corundum (aluminium oxide), point defect Cr_Al, charge +2, spin 1/2, about C1 symmetry, nucleus: O with 1 Cr at 1.68 Å and 3 Al at 1.99 to 2.23 Å, 1.68 Å from the atom with the most spin
functional: DD-PBE0 on HSE06 geometries
isotropic ¹⁷O hyperfine constant A_iso: 11.7 MHz
anisotropic ¹⁷O hyperfine coupling constant b (A∥ = a + 2b): 8.92 MHz
atomic spin population (Voronoi partitioning): -0.117 electrons

monoclinic HfO2 (P21/c), Sc on Hf's site next to W on Hf's site, charge +2, spin 1/2, about C1 symmetry, nucleus: O with 3 Hf at 2.03 to 2.16 Å, 2.75 Å from the atom with the most spin
functional: DFT-HSE06
isotropic ¹⁷O hyperfine constant A_iso: -9.26 MHz
anisotropic ¹⁷O hyperfine coupling constant b (A∥ = a + 2b): -10.0 MHz
¹⁷O quadrupolar coupling constant C_Q: -1.29 MHz
EFG asymmetry (V_xx − V_yy)/V_zz: 0.53
atomic spin population (Voronoi partitioning): 0.057 electrons
l = 0 projected spin population in the atom's PAW sphere: 0.002 electrons

hexagonal lanthanum(III) oxide, (Sr_La–Hf_La) defect complex, charge +1, spin 1/2, about C1 symmetry, nucleus: O with 1 O at 2.42 Å and 5 La at 2.66 to 2.81 Å, with the most spin
functional: DFT-HSE06
remark: a lower, rearranged state exists
isotropic ¹⁷O hyperfine constant A_iso: -58.1 MHz
anisotropic ¹⁷O hyperfine coupling constant b (A∥ = a + 2b): -111 MHz
¹⁷O quadrupolar coupling constant C_Q: -13.0 MHz
EFG asymmetry (V_xx − V_yy)/V_zz: 0.05
atomic spin population (Voronoi partitioning): 0.746 electrons
l = 0 projected spin population in the atom's PAW sphere: 0.013 electrons

monoclinic zirconium oxide, point defect Ru_Zr, charge +1, spin 3/2, about C1 symmetry, nucleus: O with 1 Ru at 1.91 Å and 2 Zr at 2.26 to 2.27 Å, 1.91 Å from the atom with the most spin
functional: r2SCAN on HSE06 geometries
remark: in a test radical the isotropic part was over 25% off the all-electron value
isotropic ¹⁷O hyperfine constant A_iso: -9.61 MHz
anisotropic ¹⁷O hyperfine coupling constant b (A∥ = a + 2b): 6.55 MHz

monoclinic gallia, (Ge_Ga–Fe_Ga) defect complex, charge 0, spin 2, on the Ga site with 4 O at a mean 1.84 Å and the Ga site with 6 O at a mean 2.00 Å, about C1 symmetry, nucleus: O with 3 Ga at 1.85 to 2.06 Å and 1 Fe at 2.09 Å, 2.09 Å from the atom with the most spin, mean of 2 alike
functional: DFT-HSE06
isotropic ¹⁷O hyperfine constant A_iso: -9.41 MHz
anisotropic ¹⁷O hyperfine coupling constant b (A∥ = a + 2b): -1.78 MHz
atomic spin population (Voronoi partitioning): 0.041 electrons
l = 0 projected spin population in the atom's PAW sphere: 0.004 electrons
p-projected spin magnetization within the atom's PAW sphere: 0.025 electrons

hafnium zirconate (Pc), point defect Sb_Hf, polar orthorhombic phase, Hf and Zr in alternate (001) planes, charge 0, spin 1/2, about C1 symmetry, nucleus: O with 1 Hf at 2.06 Å and 2 Zr at 2.06 to 2.18 Å, 2.59 Å from the atom with the most spin
functional: r2SCAN on HSE06 geometries
remark: this charge is never the stable one; in a test radical the isotropic part was over 25% off the all-electron value
isotropic ¹⁷O hyperfine constant A_iso: -35.1 MHz
anisotropic ¹⁷O hyperfine coupling constant b (A∥ = a + 2b): -5.45 MHz

bixbyite indium sesquioxide (Ia-3), point defect Bi_In, charge +1, spin 1/2, on the In site with 6 O at a mean 2.19 Å, about C2 symmetry, nucleus: O with 1 Bi at 2.17 Å and 3 In at 2.21 to 2.26 Å, 2.17 Å from the atom with the most spin, mean of 2 alike
functional: PBEsol on HSE06 geometries
isotropic ¹⁷O hyperfine constant A_iso: -48.3 MHz
anisotropic ¹⁷O hyperfine coupling constant b (A∥ = a + 2b): -18.7 MHz
¹⁷O quadrupolar coupling constant C_Q: -2.85 MHz
atomic spin population (Voronoi partitioning): 0.119 electrons

InGaZnO4 (P2/m), W on In's site next to interstitial F, Ga and Zn ordered in rows, charge +1, spin 1/2, on the In site with 6 O at a mean 2.19 Å, about Cs symmetry, nucleus: O with 1 Zn at 2.05 Å, 1 W at 2.08 Å and 2 In at 2.13 to 2.19 Å, 2.08 Å from the atom with the most spin, mean of 2 alike
functional: PBEsol on HSE06 geometries
remark: sensitive to the k-mesh
isotropic ¹⁷O hyperfine constant A_iso: -7.21 MHz
anisotropic ¹⁷O hyperfine coupling constant b (A∥ = a + 2b): -2.99 MHz
¹⁷O quadrupolar coupling constant C_Q: -0.55 MHz
atomic spin population (Voronoi partitioning): 0.038 electrons

bixbyite yttrium(III) oxide, point defect Fe_Y, charge +2, spin 3/2, on the Y site with 6 O at a mean 2.28 Å, about S6 symmetry, nucleus: O with 1 Fe at 1.94 Å and 3 Y at 2.39 to 2.42 Å, 1.94 Å from the atom with the most spin, mean of 6 alike
functional: PBEsol on HSE06 geometries
isotropic ¹⁷O hyperfine constant A_iso: -2.27 MHz
anisotropic ¹⁷O hyperfine coupling constant b (A∥ = a + 2b): 4.62 MHz
¹⁷O quadrupolar coupling constant C_Q: -5.65 MHz
atomic spin population (Voronoi partitioning): 0.062 electrons

rutile germanium oxide (P42/mnm), (N_O–N_O) defect complex, charge 0, spin 1, about C2h symmetry, nucleus: O with 3 Ge at 1.88 to 1.92 Å, 2.69 Å from the atom with the most spin, mean of 4 alike
functional: r2SCAN on HSE06 geometries
remark: in a test radical the isotropic part was over 25% off the all-electron value
isotropic ¹⁷O hyperfine constant A_iso: -3.53 MHz
anisotropic ¹⁷O hyperfine coupling constant b (A∥ = a + 2b): -1.98 MHz

alpha-quartz silicon dioxide (P3221), point defect Os_Si, charge -1, spin 3/2, about C2 symmetry, nucleus: O with 2 Si at 1.61 to 1.63 Å, 3.47 Å from the atom with the most spin, mean of 2 alike
functional: DFT-HSE06
isotropic ¹⁷O hyperfine constant A_iso: 0.64 MHz
anisotropic ¹⁷O hyperfine coupling constant b (A∥ = a + 2b): -0.21 MHz
¹⁷O quadrupolar coupling constant C_Q: -5.79 MHz
EFG asymmetry (V_xx − V_yy)/V_zz: 0.16
atomic spin population (Voronoi partitioning): 0.000 electrons

wurtzite zinc(II) oxide (P63mc), (Si_Zn–Cu_Zn) defect complex, charge +2, spin 1/2, about C1 symmetry, nucleus: O with 4 Zn at 1.96 to 1.98 Å, 4.88 Å from the atom with the most spin
functional: DD-PBE0 on HSE06 geometries
isotropic ¹⁷O hyperfine constant A_iso: -1.35 MHz
anisotropic ¹⁷O hyperfine coupling constant b (A∥ = a + 2b): -0.67 MHz
¹⁷O quadrupolar coupling constant C_Q: -0.26 MHz
atomic spin population (Voronoi partitioning): 0.003 electrons

hafnium orthosilicate (I41/amd), point defect Sc_Hf, charge 0, spin 1/2, about C1 symmetry, nucleus: O with 1 Si at 1.65 Å and 2 Hf at 2.18 to 2.27 Å, 2.45 Å from the atom with the most spin
functional: PBEsol on HSE06 geometries
remark: a lower, rearranged state exists
isotropic ¹⁷O hyperfine constant A_iso: -17.7 MHz
anisotropic ¹⁷O hyperfine coupling constant b (A∥ = a + 2b): -28.6 MHz
¹⁷O quadrupolar coupling constant C_Q: 2.36 MHz
atomic spin population (Voronoi partitioning): 0.181 electrons

cubic diamond (carbon), (O_C–Mg_C) defect complex, charge +2, spin 1, about C3v symmetry, nucleus: O with 3 C at 1.58 Å and 1 Mg at 1.77 Å, part of the defect, 3.03 Å from the atom with the most spin
functional: DFT-HSE06
isotropic ¹⁷O hyperfine constant A_iso: 10.1 MHz
anisotropic ¹⁷O hyperfine coupling constant b (A∥ = a + 2b): 0.12 MHz
¹⁷O quadrupolar coupling constant C_Q: 11.9 MHz
EFG asymmetry (V_xx − V_yy)/V_zz: 0.00
atomic spin population (Voronoi partitioning): 0.002 electrons
l = 0 projected spin population in the atom's PAW sphere: -0.002 electrons

magnesia (Fm-3m), point defect Sc_Mg, charge 0, spin 1/2, about D4h symmetry, nucleus: O with 5 Mg at 2.08 to 2.13 Å and 1 Sc at 2.14 Å, 2.14 Å from the atom with the most spin, mean of 2 alike
functional: DFT-HSE06
isotropic ¹⁷O hyperfine constant A_iso: 1.65 MHz
anisotropic ¹⁷O hyperfine coupling constant b (A∥ = a + 2b): -0.50 MHz
¹⁷O quadrupolar coupling constant C_Q: 0.92 MHz
EFG asymmetry (V_xx − V_yy)/V_zz: 0.00
atomic spin population (Voronoi partitioning): 0.002 electrons
p-projected spin magnetization within the atom's PAW sphere: -0.006 electrons

ZrSiO4 (I41/amd), Y on Zr's site, charge 0, spin 1/2, about C1 symmetry, nucleus: O with 1 Si at 1.66 Å and 2 Zr at 2.22 to 2.29 Å, 2.32 Å from the atom with the most spin
functional: DFT-HSE06
remark: the defect's images may have set the spin's place
isotropic ¹⁷O hyperfine constant A_iso: -49.3 MHz
anisotropic ¹⁷O hyperfine coupling constant b (A∥ = a + 2b): -55.2 MHz
atomic spin population (Voronoi partitioning): 0.333 electrons
l = 0 projected spin population in the atom's PAW sphere: 0.008 electrons
p-projected spin magnetization within the atom's PAW sphere: 0.287 electrons

tetragonal strontium titanium oxide (I4/mcm), point defect Zn_Ti, charge -1, spin 1/2, about C1 symmetry, nucleus: O with 2 Ti at 1.98 to 2.10 Å and 3 Sr at 2.70 to 2.80 Å, 2.34 Å from the atom with the most spin
functional: PBEsol on HSE06 geometries
remark: this charge is never the stable one; some of the distortion may be the host's own
isotropic ¹⁷O hyperfine constant A_iso: -27.1 MHz
anisotropic ¹⁷O hyperfine coupling constant b (A∥ = a + 2b): -53.4 MHz
¹⁷O quadrupolar coupling constant C_Q: -5.23 MHz
atomic spin population (Voronoi partitioning): 0.353 electrons